| Compound | Space group | Theory | Remark | Result |
|---|---|---|---|---|
| Fe2Co4AgSi | R-3m, no. 166 | PBE | doubtful: it includes the strain energy of another functional's geometry | formation energy -0.03 eV per atom |
| Li2CoOF2 | P4/nmm, no. 129 | PBE+U | - | magnetic moment 0.00 μB per atom |
| Sb4N3F3 | C2/m, no. 12 | PBE | doubtful: the gap is so narrow that the bands may be inverted | electron effective mass 0.38 electron masses |
| ordered InSb0.25As0.75 | P-43m, no. 215 | PET-OMAD-S (machine-learned potential) | - | volume 29.8 Å³ per atom |